Within r2SCAN, CaMg3O4 (No. 47) is found to have a zz component of the Ca electric-field-gradient tensor in its principal axis system of 3.01 ×10²¹ V/m², an EFG asymmetry parameter η at the Ca site of 0.71, a magnitude of CQ(Ca) of 2.97 MHz and a highest nuclear quadrupole resonance frequency of calcium of 0.603 MHz. Within r2SCAN+U, wolframite-type NiMoO4 is found to have a zz component of the Ni electric-field-gradient tensor in its principal axis system of -0.39 ×10²¹ V/m², an EFG asymmetry parameter η at the Ni site of 0.51, a magnitude of CQ(Ni) of 1.53 MHz, a highest nuclear quadrupole resonance frequency of nickel of 0.798 MHz, a zz component of the Mo electric-field-gradient tensor in its principal axis system of 10.1 ×10²¹ V/m² and an EFG asymmetry parameter η at the Mo site of 0.88. Within r2SCAN+U, Pb2Ni(PO4)2 (No. 14) is found to have a zz component of the Ni electric-field-gradient tensor in its principal axis system of -2.81 ×10²¹ V/m², an EFG asymmetry parameter η at the Ni site of 0.29, a magnitude of CQ(Ni) of 11.0 MHz and a highest nuclear quadrupole resonance frequency of nickel of 5.59 MHz. Within r2SCAN+U, Fr2RbMoF6 (No. 225) is found to have a zz component of the Fr electric-field-gradient tensor in its principal axis system of 0.00 ×10²¹ V/m², a zz component of the Rb electric-field-gradient tensor in its principal axis system of 0.00 ×10²¹ V/m², a zz component of the Mo electric-field-gradient tensor in its principal axis system of 0.00 ×10²¹ V/m², a zz component of the F electric-field-gradient tensor in its principal axis system of 6.29 ×10²¹ V/m² and an EFG asymmetry parameter η at the F site of 0.00. NaHSO4·H2O (Cc) was studied in r2SCAN, where its zz component of the Na electric-field-gradient tensor in its principal axis system equals -1.00 ×10²¹ V/m², its EFG asymmetry parameter η at the Na site equals 0.42, its magnitude of CQ(Na) equals 2.52 MHz, its highest nuclear quadrupole resonance frequency of sodium equals 1.30 MHz, its zz component of the S electric-field-gradient tensor in its principal axis system equals 5.64 ×10²¹ V/m² and its EFG asymmetry parameter η at the S site equals 0.12. V2GaAl2 (C2/c) was studied in r2SCAN, where its zz component of the V electric-field-gradient tensor in its principal axis system equals 3.31 ×10²¹ V/m², its EFG asymmetry parameter η at the V site equals 0.87, its magnitude of CQ(V) equals 4.17 MHz, its highest nuclear quadrupole resonance frequency of vanadium equals 0.821 MHz, its zz component of the Ga electric-field-gradient tensor in its principal axis system equals 9.64 ×10²¹ V/m² and its EFG asymmetry parameter η at the Ga site equals 0.31. Y5Sb3 (No. 193) was studied in r2SCAN+rVV10, where its zz component of the Sb electric-field-gradient tensor in its principal axis system equals 6.68 ×10²¹ V/m², its EFG asymmetry parameter η at the Sb site equals 0.18, its magnitude of CQ(Sb) equals 87.7 MHz and its highest nuclear quadrupole resonance frequency of antimony equals 26.1 MHz. Within r2SCAN+U, hulsite (Fe3O2(BO3)) is found to have a zz component of the B electric-field-gradient tensor in its principal axis system of 2.65 ×10²¹ V/m², an EFG asymmetry parameter η at the B site of 0.04, a magnitude of CQ(B) of 2.60 MHz and a highest nuclear quadrupole resonance frequency of boron of 1.30 MHz. Y3ZrBi5 (No. 193) was studied in r2SCAN+rVV10, where its zz component of the Y electric-field-gradient tensor in its principal axis system equals 1.79 ×10²¹ V/m², its EFG asymmetry parameter η at the Y site equals 0.89, its zz component of the Zr electric-field-gradient tensor in its principal axis system equals -7.43 ×10²¹ V/m², its EFG asymmetry parameter η at the Zr site equals 0.00, its magnitude of CQ(Zr) equals 31.6 MHz and its highest nuclear quadrupole resonance frequency of zirconium equals 9.48 MHz. Within r2SCAN, NaInCr4S8 (No. 216) is found to have a zz component of the Na electric-field-gradient tensor in its principal axis system of 0.00 ×10²¹ V/m², a zz component of the In electric-field-gradient tensor in its principal axis system of 0.00 ×10²¹ V/m², a zz component of the Cr electric-field-gradient tensor in its principal axis system of -1.28 ×10²¹ V/m², an EFG asymmetry parameter η at the Cr site of 0.00, a magnitude of CQ(Cr) of 4.64 MHz and a highest nuclear quadrupole resonance frequency of chromium of 2.32 MHz. YMg2ZrAu4 (P4/mmm) was studied in r2SCAN, where its zz component of the Y electric-field-gradient tensor in its principal axis system equals -0.08 ×10²¹ V/m², its EFG asymmetry parameter η at the Y site equals 0.00, its zz component of the Zr electric-field-gradient tensor in its principal axis system equals -0.23 ×10²¹ V/m², its EFG asymmetry parameter η at the Zr site equals 0.00, its magnitude of CQ(Zr) equals 0.993 MHz and its highest nuclear quadrupole resonance frequency of zirconium equals 0.298 MHz. Within r2SCAN, K2Ag2Au (No. 71) is found to have a zz component of the K electric-field-gradient tensor in its principal axis system of -1.38 ×10²¹ V/m², an EFG asymmetry parameter η at the K site of 0.50, a magnitude of CQ(K) of 2.01 MHz, a highest nuclear quadrupole resonance frequency of potassium of 1.04 MHz, a zz component of the Ag electric-field-gradient tensor in its principal axis system of 13.5 ×10²¹ V/m² and an EFG asymmetry parameter η at the Ag site of 0.58. Within r2SCAN+U, BaFe3(CO3)4 (No. 146) is found to have a zz component of the Ba electric-field-gradient tensor in its principal axis system of -7.54 ×10²¹ V/m², an EFG asymmetry parameter η at the Ba site of 0.00, a magnitude of CQ(Ba) of 43.0 MHz, a highest nuclear quadrupole resonance frequency of barium of 21.5 MHz, a zz component of the Fe electric-field-gradient tensor in its principal axis system of 20.3 ×10²¹ V/m² and an EFG asymmetry parameter η at the Fe site of 0.04. Na2TeO4 (No. 60) was studied in r2SCAN, where its zz component of the Te electric-field-gradient tensor in its principal axis system equals 12.1 ×10²¹ V/m² and its EFG asymmetry parameter η at the Te site equals 0.76. C14H9Cl2N (No. 2) was studied in r2SCAN+rVV10, where its zz component of the N electric-field-gradient tensor in its principal axis system equals -9.32 ×10²¹ V/m², its EFG asymmetry parameter η at the N site equals 0.09, its magnitude of CQ(N) equals 4.61 MHz and its highest nuclear quadrupole resonance frequency of nitrogen equals 3.56 MHz. Within r2SCAN, Cs3YF7 (No. 8) is found to have a zz component of the Y electric-field-gradient tensor in its principal axis system of 4.58 ×10²¹ V/m² and an EFG asymmetry parameter η at the Y site of 0.06. CaLa4Cu6S10 (P-1) was studied in r2SCAN, where its zz component of the Ca electric-field-gradient tensor in its principal axis system equals 1.10 ×10²¹ V/m², its EFG asymmetry parameter η at the Ca site equals 0.21, its magnitude of CQ(Ca) equals 1.09 MHz and its highest nuclear quadrupole resonance frequency of calcium equals 0.232 MHz. Sr2NH (No. 166) was studied in r2SCAN, where its zz component of the Sr electric-field-gradient tensor in its principal axis system equals 4.50 ×10²¹ V/m², its EFG asymmetry parameter η at the Sr site equals 0.00, its magnitude of CQ(Sr) equals 33.2 MHz, its highest nuclear quadrupole resonance frequency of strontium equals 5.53 MHz, its zz component of the N electric-field-gradient tensor in its principal axis system equals 1.31 ×10²¹ V/m² and its EFG asymmetry parameter η at the N site equals 0.00. Within r2SCAN, YTiGe (No. 139) is found to have a zz component of the Y electric-field-gradient tensor in its principal axis system of -1.52 ×10²¹ V/m², an EFG asymmetry parameter η at the Y site of 0.00, a zz component of the Ti electric-field-gradient tensor in its principal axis system of -0.30 ×10²¹ V/m², an EFG asymmetry parameter η at the Ti site of 0.08, a magnitude of CQ(Ti) of 1.81 MHz and a highest nuclear quadrupole resonance frequency of titanium of 0.387 MHz. Within r2SCAN+rVV10, CrTa4Te4 (Pbam) is found to have a zz component of the Cr electric-field-gradient tensor in its principal axis system of 3.41 ×10²¹ V/m², an EFG asymmetry parameter η at the Cr site of 0.13, a magnitude of CQ(Cr) of 12.4 MHz and a highest nuclear quadrupole resonance frequency of chromium of 6.20 MHz. Within r2SCAN, Ta3MnRu4 (No. 47) is found to have a zz component of the Mn electric-field-gradient tensor in its principal axis system of -0.97 ×10²¹ V/m², an EFG asymmetry parameter η at the Mn site of 0.58, a magnitude of CQ(Mn) of 7.73 MHz and a highest nuclear quadrupole resonance frequency of manganese of 2.19 MHz. Within r2SCAN, CaCoGa3 (No. 107) is found to have a zz component of the Ca electric-field-gradient tensor in its principal axis system of 1.69 ×10²¹ V/m², an EFG asymmetry parameter η at the Ca site of 0.07, a magnitude of CQ(Ca) of 1.66 MHz, a highest nuclear quadrupole resonance frequency of calcium of 0.356 MHz, a zz component of the Co electric-field-gradient tensor in its principal axis system of 2.56 ×10²¹ V/m² and an EFG asymmetry parameter η at the Co site of 0.15. Within r2SCAN, K2Mg(NH2)4 (P21/c) is found to have a zz component of the Mg electric-field-gradient tensor in its principal axis system of -0.60 ×10²¹ V/m², an EFG asymmetry parameter η at the Mg site of 0.52, a magnitude of CQ(Mg) of 2.87 MHz and a highest nuclear quadrupole resonance frequency of magnesium of 0.822 MHz. Within r2SCAN, monazite-type PrVO4 is found to have a zz component of the V electric-field-gradient tensor in its principal axis system of -4.25 ×10²¹ V/m², an EFG asymmetry parameter η at the V site of 0.74, a magnitude of CQ(V) of 5.35 MHz and a highest nuclear quadrupole resonance frequency of vanadium of 1.08 MHz.